First-principles data

MnP-type ruthenium monophosphide, (001) face, top layer P, then Ru | r2SCAN | work function 5.23 eV